ωB97M-V//ωB97X-D3(BJ) gives the gas-phase dissociation SiMeCl3 → SiMeCl2 + Cl (remark: not checked against measurements) a BDE(0 K) of 4.88 eV.
B2GP-PLYP-D3(BJ)//ωB97X-D3(BJ) gives the gas-phase dissociation PH2(OtBu) → PH(OtBu) + H (remark: not checked against measurements) a BDE(0 K) of 3.14 eV.
ωB97M-V//ωB97X-D3(BJ) predicts that the gas-phase dissociation IrMeF3 → IrMeF2 + F (remark: not checked against measurements; a ground state's spin is unsure) has a BDE(0 K) of 2.73 eV.
B2GP-PLYP-D3(BJ)//ωB97X-D3(BJ) predicts that the gas-phase dissociation TaHF → TaF + H (remark: not checked against measurements; a ground state's spin is unsure; spin-contaminated) has a BDE(0 K) of 2.74 eV.
B2GP-PLYP-D3(BJ)//ωB97X-D3(BJ) gives the gas-phase dissociation Si(OH)(OMe)2 → Si(OH)(OMe) + OCH3 (remark: not checked against measurements) a BDE(0 K) of 2.86 eV.
B2GP-PLYP-D3(BJ)//ωB97X-D3(BJ) gives the removal of one sulfur atom from an isolated WSF₂ molecule to leave WF₂ (remark: not checked against measurements; a ground state's spin is unsure) a BDE(0 K) of 5.48 eV.
ωB97M-V//ωB97X-D3(BJ) gives the gas-phase dissociation AgCl(C2H4) → AgCl + C2H4 (remark: not checked against measurements) a BDE(0 K) of 1.06 eV.
PBE0-D3(BJ)//ωB97X-D3(BJ) predicts that the gas-phase dissociation Ti(OiPr) → Ti + OiPr (remark: not checked against measurements; a ground state's spin is unsure) has a BDE(0 K) of 4.20 eV.
PBE0-D3(BJ)//ωB97X-D3(BJ) gives the gas-phase dissociation Ir(acac)(C2H4) → Ir(C2H4) + acac (acac: acetylacetonato) (remark: not checked against measurements) a BDE(0 K) of 3.69 eV.
B2GP-PLYP-D3(BJ)//ωB97X-D3(BJ) predicts that the gas-phase dissociation BH3(PMe3) → BH3 + PMe3 (remark: not checked against measurements) has a BDE(0 K) of 1.61 eV.
PBE0-D3(BJ)//ωB97X-D3(BJ) predicts that the gas-phase dissociation GaCl2(OiPr) → GaCl(OiPr) + Cl (remark: not checked against measurements) has a BDE(0 K) of 4.13 eV.
ωB97M-V//ωB97X-D3(BJ) predicts that the removal of one iodine atom from an isolated BeI₂ molecule to leave BeI (remark: not checked against measurements) has a BDE(0 K) of 4.03 eV.
PBE0-D3(BJ)//ωB97X-D3(BJ) predicts that the removal of one oxygen atom from an isolated Si(O)H molecule to leave SiH (remark: not checked against measurements) has a BDE(0 K) of 5.90 eV.
CCSD(T)//ωB97X-D3(BJ) gives the gas-phase dissociation AlH2I → AlH2 + I (remark: not checked against measurements) a BDE(0 K) of 3.58 eV.
PBE0-D3(BJ)//ωB97X-D3(BJ) gives the removal of one oxygen atom from an isolated CrOBr₃ molecule to leave CrBr₃ (remark: not checked against measurements) a BDE(0 K) of 3.73 eV.
r²SCAN-D4//ωB97X-D3(BJ) predicts that the gas-phase dissociation Cu(acac)(CO) → Cu(acac) + CO (acac: acetylacetonato) (remark: not checked against measurements) has a BDE(0 K) of 2.07 eV.
r²SCAN-D4//ωB97X-D3(BJ) predicts that the removal of one chlorine atom from an isolated HfF₂Cl₂ molecule to leave HfF₂Cl (remark: not checked against measurements) has a BDE(0 K) of 5.29 eV.
B2GP-PLYP-D3(BJ)//ωB97X-D3(BJ) predicts that the loss of H₂O from WOCl₄(OH₂) to give WOCl₄ in the gas phase (remark: not checked against measurements) has a BDE(0 K) of 0.63 eV.
PBE0-D3(BJ)//ωB97X-D3(BJ) gives the gas-phase dissociation IrF4 → IrF3 + F (remark: not checked against measurements) a BDE(0 K) of 3.86 eV.
CCSD(T)//ωB97X-D3(BJ) predicts that the removal of one fluorine atom from an isolated SiF₂I molecule to leave SiFI (remark: not checked against measurements) has a BDE(0 K) of 4.66 eV.
CCSD(T)//ωB97X-D3(BJ) predicts that CF₂Br–CF₂Br bond cleavage in gas-phase CF₂BrCF₂Br (parent molecule: 1,2-dibromotetrafluoroethane) (remark: not checked against measurements) has a BDE(0 K) of 3.79 eV.
r²SCAN-D4//ωB97X-D3(BJ) gives the loss of NH from HN₃ to give N₂ in the gas phase (parent molecule: hydrazoic acid) (remark: not checked against measurements) a BDE(0 K) of 1.06 eV.
r²SCAN-D4//ωB97X-D3(BJ) predicts that the gas-phase dissociation GaMe2(nBu) → GaMe(nBu) + CH3 (remark: not checked against measurements) has a BDE(0 K) of 2.98 eV.
ωB97M-V//ωB97X-D3(BJ) gives the removal of one fluorine atom from an isolated NbF₅(OH₂) molecule to leave NbF₄(OH₂) (remark: not checked against measurements) a BDE(0 K) of 5.31 eV.
ωB97M-V//ωB97X-D3(BJ) gives the gas-phase dissociation BCl(OMe) → BCl + OCH3 (remark: not checked against measurements) a BDE(0 K) of 4.00 eV.
r²SCAN-D4//ωB97X-D3(BJ) predicts that the gas-phase dissociation ZrF(OH) → ZrF + OH (remark: not checked against measurements; a ground state's spin is unsure) has a BDE(0 K) of 5.56 eV.
CCSD(T)//ωB97X-D3(BJ) gives the removal of one hydrogen atom from an isolated CH₃CF₂CH₃ molecule to leave CH₃CF₂CH₂ (parent molecule: 2,2-difluoropropane) (remark: not checked against measurements) a BDE(0 K) of 4.45 eV.
PBE0-D3(BJ)//ωB97X-D3(BJ) predicts that the removal of one chlorine atom from an isolated SnClBr₂ molecule to leave SnBr₂ (remark: not checked against measurements) has a BDE(0 K) of 2.01 eV.
PBE0-D3(BJ)//ωB97X-D3(BJ) gives the gas-phase dissociation AlMe2(OEt) → AlMe2 + OEt (remark: not checked against measurements; a structure keeps a stray imaginary mode) a BDE(0 K) of 4.68 eV.
r²SCAN-D4//ωB97X-D3(BJ) predicts that the gas-phase dissociation NEtMe → CH3CH2NCH2 + H (parent molecule: ethylmethylaminyl radical) (remark: not checked against measurements) has a BDE(0 K) of 1.66 eV.
r²SCAN-D4//ωB97X-D3(BJ) gives the gas-phase dissociation InMeBr2 → InMeBr + Br (remark: not checked against measurements) a BDE(0 K) of 3.39 eV.
B2GP-PLYP-D3(BJ)//ωB97X-D3(BJ) predicts that the removal of one chlorine atom from an isolated CuClBr molecule to leave CuBr (remark: not checked against measurements; the double hybrid and the other functionals disagree) has a BDE(0 K) of 1.79 eV.